Q: What does RPBE on r2SCAN geometries give for substitutional molybdenum on an tantalum site in a-Ru₃₇Ta₃₇N₂₆ (site-averaged) (remark: not checked against measurements; a learned potential made the glass; some hops differ from the host atom's; only 2 sites gave a value; sites were chosen for an easy hop of the host's atom)?
A: The Eb(solute–V_Ta), neighbouring pair, positive for attraction is -0.02 eV and the Q − Q_self for the vacancy hop, with Ta as the self-diffusing atom (barrier difference less binding) is 0.07 eV.

Task: estimate the RPBE on r2SCAN geometries result for substitutional silicon on an tantalum site in a-Ru₃₇Ta₃₇N₂₆ (site-averaged) (remark: not checked against measurements; a learned potential made the glass; some hops differ from the host atom's; only 2 sites gave a value; sites were chosen for an easy hop of the host's atom).
Answer: Eb(solute–V_Ta), neighbouring pair, positive for attraction 0.46 eV and Q − Q_self for the vacancy hop, with Ta as the self-diffusing atom (barrier difference less binding) -1.22 eV

Q: What does PBEsol on r2SCAN geometries give for substitutional zinc on an tantalum site in a-TaN (site-averaged) (remark: not checked against measurements; a learned potential made the glass; some hops differ from the host atom's; only 2 sites gave a value; sites were chosen for an easy hop of the host's atom)?
A: The Eb(solute–V_Ta), neighbouring pair, positive for attraction is -0.05 eV.

Q: What does r2SCAN give for Ru on Ta's site in amorphous Ta4N5 (mean over sites) (remark: not checked against measurements; a learned potential made the glass; sites were chosen for an easy hop of the host's atom)?
A: The Eb(solute–V_Ta), neighbouring pair, positive for attraction is -0.81 eV, the migration barrier into a neighboring Ta vacancy is 1.07 eV and the Q − Q_self for the vacancy hop, with Ta as the self-diffusing atom (barrier difference less binding) is 0.43 eV.

Task: estimate the PBEsol on r2SCAN geometries result for substitutional iridium on an tantalum site in a-Ir₄₅Ta₅₅ (site-averaged) (remark: not checked against measurements; a learned potential made the glass; only 2 sites gave a value; sites were chosen for an easy hop of the host's atom).
Answer: Eb(solute–V_Ta), neighbouring pair, positive for attraction -0.83 eV and migration barrier into a neighboring Ta vacancy 0.68 eV

Task: estimate the r2SCAN result for substitutional phosphorus on an tantalum site in a-Ta₄N₅ (site-averaged) (remark: not checked against measurements; a learned potential made the glass; some hops differ from the host atom's; only 2 sites gave a value; sites were chosen for an easy hop of the host's atom).
Answer: Eb(solute–V_Ta), neighbouring pair, positive for attraction 0.58 eV and Q − Q_self for the vacancy hop, with Ta as the self-diffusing atom (barrier difference less binding) -0.44 eV

Q: What does PBEsol on r2SCAN geometries give for Au on Ta's site in amorphous Ru37Ta37N26 (mean over sites) (remark: not checked against measurements; a learned potential made the glass; only 1 site gave a value; sites were chosen for an easy hop of the host's atom)?
A: The Eb(solute–V_Ta), neighbouring pair, positive for attraction is -0.27 eV, the migration barrier into a neighboring Ta vacancy is 0.97 eV and the Q − Q_self for the vacancy hop, with Ta as the self-diffusing atom (barrier difference less binding) is -0.20 eV.

Task: estimate the PBEsol on r2SCAN geometries result for substitutional iridium on an tantalum site in a-TaB₂ (site-averaged) (remark: not checked against measurements; a learned potential made the glass; some hops differ from the host atom's; sites were chosen for an easy hop of the host's atom).
Answer: Eb(solute–V_Ta), neighbouring pair, positive for attraction 0.02 eV and Q − Q_self for the vacancy hop, with Ta as the self-diffusing atom (barrier difference less binding) -1.17 eV

Q: What does RPBE on r2SCAN geometries give for substitutional gold on an tantalum site in a-Ta₂N (site-averaged) (remark: not checked against measurements; a learned potential made the glass; some hops differ from the host atom's; only 1 site gave a value; sites were chosen for an easy hop of the host's atom)?
A: The Eb(solute–V_Ta), neighbouring pair, positive for attraction is 0.53 eV and the Q − Q_self for the vacancy hop, with Ta as the self-diffusing atom (barrier difference less binding) is -0.95 eV.

Q: What does PBEsol on r2SCAN geometries give for substitutional rhodium on an tantalum site in a-Ta₅₀C₂₅N₂₅ (site-averaged) (remark: not checked against measurements; a learned potential made the glass; sites were chosen for an easy hop of the host's atom)?
A: The Eb(solute–V_Ta), neighbouring pair, positive for attraction is -0.52 eV.